Compound	Case	Theory	Remark	Result
amorphous In-Zn oxide (In:Zn = 5:1)	In atom (bonded to 5 O; 3.31 Å from the defect) at an O vacancy holding two H (charge 0; as two H on metals; the missing O was bonded to 2 In and 1 Zn; nearest metals Zn at 1.9 Å, In at 2.2 Å, In at 2.4 Å, Zn at 3.2 Å and In at 3.4 Å)	DFT (r2SCAN)	such values missed their lab check, which had only other elements; a learned potential made the glass; the structure isn't a minimum in HSE06; the sign means little, as η is near 1	C_Q(¹¹⁵In) -195 MHz; asymmetry parameter η of the electric field gradient tensor 0.91
InGaZnO4 quenched into the amorphous state at 3 K ps⁻¹	In atom (with a share of the trapped electrons; neighbours O at 2.18, 2.21 and 2.24 Å; nearest metal Ga at 2.66 Å; 1.88 Å from the defect) at an O vacancy holding one H (charge -1; as H on metal; the missing O was bonded to 1 In, 1 Ga and 1 Zn; nearest metals Ga at 1.6 Å, In at 1.9 Å, Zn at 1.9 Å, Ga at 3.2 Å and In at 3.5 Å)	DFT (r2SCAN)	such values missed their lab check, which had only other elements; a learned potential made the glass; metals trap two of the electrons, and in HSE06 such forms are almost never as stable as charge +1; includes a lasting rearrangement of the glass; the sign means little, as η is near 1	C_Q(¹¹⁵In) -311 MHz; asymmetry parameter η of the electric field gradient tensor 0.93
amorphous In-Zn oxide (In:Zn = 2:1)	In atom (bonded to 6 O; 3.50 Å from the defect) at an O vacancy holding one H (charge -1; as H on metal; the missing O was bonded to 3 In; nearest metals In at 1.7 Å, In at 2.3 Å, In at 2.5 Å, In at 3.0 Å and In at 3.0 Å)	HSE06 on r2SCAN geometries	such values missed their lab check, which had only other elements; a learned potential made the glass; the structure isn't a minimum in HSE06; it may ionize in a larger cell; metals trap two of the electrons, and in HSE06 such forms are almost never as stable as charge +1; the sign means little, as η is near 1	C_Q(¹¹⁵In) -251 MHz
amorphous form of In2O3	In atom (bonded to 5 O and 1 H; to 5 O without the defect; 1.90 Å from the defect) at an O vacancy holding one H (charge +1; as H on metal; the missing O was bonded to 4 In; nearest metals In at 1.9 Å, In at 2.2 Å, In at 2.2 Å, In at 2.7 Å and In at 3.4 Å)	LAK on r2SCAN geometries	such values missed their lab check, which had only other elements; a learned potential made the glass	C_Q(¹¹⁵In) -168 MHz
amorphous InGaZnO_x (In/Ga/Zn molar ratio 3/1/2)	In atom (bonded to 5 O; to 6 O without the defect; 2.28 Å from the defect) at an O vacancy with one H 2.3 Å away (charge -1; as H on metal; the missing O was bonded to 3 In and 1 Ga; the metals nearest to the vacant site are Ga at 1.8 Å, In at 2.1 Å, In at 2.3 Å, In at 2.7 Å and Zn at 3.0 Å)	LAK on r2SCAN geometries	such values missed their lab check, which had only other elements; a learned potential made the glass; the structure isn't a minimum in HSE06; it may ionize in a larger cell; metals trap two of the electrons, and in HSE06 such forms are almost never as stable as charge +1; the sign means little, as η is near 1	C_Q(¹¹⁵In) -113 MHz
In-Ga-O in the amorphous phase (In:Ga at. ratio 3:1)	In atom (neighbours O at 2.13, 2.16, 2.19, 2.21 and 2.28 Å; H at 1.97 Å; nearest metal In at 3.23 Å; 1.97 Å from the defect) at an O vacancy holding one H (charge +1; as H on metal; the missing O was bonded to 4 In; nearest metals In at 2.2 Å, In at 2.3 Å, In at 2.3 Å, In at 2.4 Å and In at 3.6 Å)	HSE06 on r2SCAN geometries	such values missed their lab check, which had only other elements; a learned potential made the glass; the sign means little, as η is near 1	C_Q(¹¹⁵In) -109 MHz; asymmetry parameter η of the electric field gradient tensor 0.90
amorphous InGaZnO_x (In/Ga/Zn molar ratio 10/1/1)	In atom (bonded to 6 O; 3.92 Å from the defect) at interstitial H (charge -1; as H on metal; nearest metals Zn at 1.9 Å, Ga at 2.0 Å, In at 2.1 Å, In at 3.1 Å and In at 3.1 Å)	DFT (r2SCAN)	such values missed their lab check, which had only other elements; a learned potential made the glass; usually not the lowest form at this charge	C_Q(¹¹⁵In) -151 MHz; asymmetry parameter η of the electric field gradient tensor 0.29
amorphous InGaZnO_x (In/Ga/Zn molar ratio 2/1/2)	In atom (neighbours O at 2.06, 2.06, 2.19 and 2.22 Å; H at 1.85 and 2.37 Å; nearest metal In at 3.12 Å; 1.85 Å from the defect) at an O vacancy holding two H (charge 0; as two H on metals; the missing O was bonded to 1 In, 1 Ga and 1 Zn; nearest metals Ga at 1.7 Å, Zn at 2.1 Å, In at 2.2 Å, Zn at 3.4 Å and Ga at 3.5 Å)	LAK on r2SCAN geometries	such values missed their lab check, which had only other elements; a learned potential made the glass	C_Q(¹¹⁵In) 386 MHz; asymmetry parameter η of the electric field gradient tensor 0.48
amorphous InGaZnO_x (In/Ga/Zn molar ratio 3/2/1)	In atom (neighbours O at 2.01, 2.05, 2.07, 2.25 and 2.44 Å; nearest metal In at 3.06 Å; 2.28 Å from the defect) at an O vacancy (charge +2; the missing O was bonded to 3 In and 1 Ga; nearest metals In at 2.3 Å, In at 2.4 Å, Ga at 2.4 Å, In at 2.5 Å and Ga at 3.7 Å)	HSE06 on r2SCAN geometries	such values missed their lab check, which had only other elements; a learned potential made the glass	C_Q(¹¹⁵In) -366 MHz; asymmetry parameter η of the electric field gradient tensor 0.60
amorphous InGaZnO_x (In/Ga/Zn molar ratio 4/1/1)	In atom (bonded to 5 O; 3.90 Å from the defect) at an O vacancy with one H 2.9 Å away (charge -1; as H on metal; the missing O was bonded to 3 In and 1 Zn; the metals nearest to the vacant site are In at 1.9 Å, In at 2.1 Å, Zn at 2.2 Å, In at 2.2 Å and In at 3.6 Å)	LAK on r2SCAN geometries	such values missed their lab check, which had only other elements; a learned potential made the glass; it may ionize in a larger cell; metals trap two of the electrons, and in HSE06 such forms are almost never as stable as charge +1	C_Q(¹¹⁵In) -217 MHz
amorphous In-Ga oxide (In:Ga = 1:1)	In atom (bonded to 5 O; to 6 O without the defect; 3.82 Å from the defect) at an O vacancy holding one H (charge +1; as H on metal; the missing O was bonded to 3 In and 1 Ga; nearest metals In at 2.0 Å, In at 2.1 Å, Ga at 2.4 Å, In at 2.6 Å and In at 3.8 Å)	LAK on r2SCAN geometries	such values missed their lab check, which had only other elements; a learned potential made the glass	C_Q(¹¹⁵In) 348 MHz
amorphous In-Ga-Zn oxide (In:Ga:Zn = 1:4:1)	In atom (bonded to 6 O at 2.12 to 2.24 Å), defect-free, quenched sample 8	r2SCAN with semicore states	such values missed their lab check, which had only other elements; a learned potential made the glass	C_Q(¹¹⁵In) -67 MHz
amorphous In-Ga-Zn oxide (In:Ga:Zn = 5:1:6)	In atom (bonded to 6 O; 2.54 Å from the defect) at interstitial H (charge +1; as a hydroxyl; nearest metals Zn at 2.2 Å, In at 2.5 Å, Zn at 2.5 Å, In at 2.5 Å and In at 2.6 Å)	HSE06 on r2SCAN geometries	such values missed their lab check, which had only other elements; a learned potential made the glass	C_Q(¹¹⁵In) 161 MHz
In-Zn-O in the amorphous phase (In:Zn at. ratio 1:5)	In atom (bonded to 5 O; 2.74 Å from the defect) at interstitial H (charge +1; as a hydroxyl; nearest metals Zn at 2.2 Å, Zn at 2.4 Å, Zn at 2.4 Å, Zn at 2.7 Å and In at 2.7 Å)	HSE06 on r2SCAN geometries	such values missed their lab check, which had only other elements; a learned potential made the glass; includes a lasting rearrangement of the glass	C_Q(¹¹⁵In) -237 MHz
amorphous In-Zn oxide (In:Zn = 1:2)	In atom (bonded to 5 O; to 6 O without the defect; 2.27 Å from the defect) at an O vacancy (charge 0; the missing O was bonded to 2 In and 2 Zn; nearest metals Zn at 1.5 Å, Zn at 1.6 Å, In at 2.3 Å, In at 2.6 Å and Zn at 2.9 Å)	HSE06 on r2SCAN geometries	such values missed their lab check, which had only other elements; a learned potential made the glass	C_Q(¹¹⁵In) -146 MHz
In-Ga-O in the amorphous phase (In:Ga at. ratio 1:2)	In atom (bonded to 5 O; 3.50 Å from the defect) at an O vacancy holding two H (charge +2; as one H on metal and a hydroxyl; the missing O was bonded to 2 In and 1 Ga; nearest metals Ga at 1.9 Å, In at 2.3 Å, In at 2.4 Å, In at 3.4 Å and Ga at 3.5 Å)	HSE06 on r2SCAN geometries	such values missed their lab check, which had only other elements; a learned potential made the glass; includes a lasting rearrangement of the glass	C_Q(¹¹⁵In) 72 MHz
In-Ga-O in the amorphous phase (In:Ga at. ratio 2:1)	In atom (bonded to 6 O; 2.77 Å from the defect) at interstitial H (charge +1; as a hydroxyl; nearest metals In at 2.5 Å, In at 2.6 Å, In at 2.8 Å, Ga at 2.8 Å and In at 3.1 Å)	HSE06 on r2SCAN geometries	such values missed their lab check, which had only other elements; a learned potential made the glass	C_Q(¹¹⁵In) 37 MHz
In-Zn-O in the amorphous phase (In:Zn at. ratio 1:1)	In atom (bonded to 5 O; to 6 O without the defect; 1.86 Å from the defect) at an O vacancy with one H 3.4 Å away (charge -1; as H on metal; the missing O was bonded to 3 In and 1 Zn; the metals nearest to the vacant site are Zn at 1.6 Å, In at 1.9 Å, In at 1.9 Å, In at 2.8 Å and In at 3.4 Å)	HSE06 on r2SCAN geometries	such values missed their lab check, which had only other elements; a learned potential made the glass; it may ionize in a larger cell; metals trap two of the electrons, and in HSE06 such forms are almost never as stable as charge +1	C_Q(¹¹⁵In) -168 MHz
amorphous InGaZnO_x (In/Ga/Zn molar ratio 2/3/1)	In atom (with a share of the trapped electrons; neighbours O at 2.09, 2.16, 2.27 and 2.50 Å; nearest metal In at 2.92 Å; 1.61 Å from the defect) at an O vacancy holding one H (charge -1; as H on metal; the missing O was bonded to 2 In and 2 Ga; nearest metals In at 1.6 Å, In at 2.1 Å, Ga at 2.2 Å, Ga at 2.3 Å and Zn at 3.4 Å)	DFT (r2SCAN)	such values missed their lab check, which had only other elements; a learned potential made the glass; metals trap two of the electrons, and in HSE06 such forms are almost never as stable as charge +1	C_Q(¹¹⁵In) -240 MHz; asymmetry parameter η of the electric field gradient tensor 0.56
amorphous InGaZnO_x (In/Ga/Zn molar ratio 5/1/3)	In atom (bonded to 5 O at 2.07 to 2.20 Å), pristine, quenched model 5	LAK on r2SCAN geometries	such values missed their lab check, which had only other elements; a learned potential made the glass	C_Q(¹¹⁵In) -171 MHz
amorphous InGaZnO_x (In/Ga/Zn molar ratio 3/1/1)	In atom (bonded to 5 O at 2.08 to 2.16 Å), pristine, quenched model 8	r2SCAN with semicore states	such values missed their lab check, which had only other elements; a learned potential made the glass	C_Q(¹¹⁵In) 234 MHz
amorphous InGaZnO_x (In/Ga/Zn molar ratio 4/2/3)	In atom (bonded to 5 O; 2.58 Å from the defect) at an O vacancy with one H 2.2 Å away (charge -1; as H on metal; the missing O was bonded to 1 In, 1 Ga and 2 Zn; the metals nearest to the vacant site are Zn at 1.4 Å, Ga at 1.5 Å, Zn at 2.0 Å, In at 2.4 Å and Zn at 3.4 Å)	DFT (r2SCAN)	such values missed their lab check, which had only other elements; a learned potential made the glass; it may ionize in a larger cell; metals trap two of the electrons, and in HSE06 such forms are almost never as stable as charge +1	C_Q(¹¹⁵In) -159 MHz; asymmetry parameter η of the electric field gradient tensor 0.71
amorphous InGaZnO_x (In/Ga/Zn molar ratio 2/1/3)	In atom (bonded to 4 O; to 5 O without the defect; 2.75 Å from the defect) at an O vacancy holding one H (charge +1; as H on metal; the missing O was bonded to 4 In; nearest metals In at 2.1 Å, In at 2.2 Å, In at 2.4 Å, In at 2.7 Å and Zn at 3.0 Å)	HSE06 on r2SCAN geometries	such values missed their lab check, which had only other elements; a learned potential made the glass	C_Q(¹¹⁵In) -318 MHz
amorphous InGaZnO_x (In/Ga/Zn molar ratio 1/1/2)	In atom (bonded to 6 O; 3.61 Å from the defect) at an O vacancy holding one H (charge -1; as H on metal; the missing O was bonded to 1 In, 1 Ga and 2 Zn; nearest metals In at 1.6 Å, Ga at 1.6 Å, Zn at 2.5 Å, Ga at 2.9 Å and Zn at 2.9 Å)	DFT (r2SCAN)	such values missed their lab check, which had only other elements; a learned potential made the glass; metals trap two of the electrons, and in HSE06 such forms are almost never as stable as charge +1	C_Q(¹¹⁵In) -160 MHz; asymmetry parameter η of the electric field gradient tensor 0.64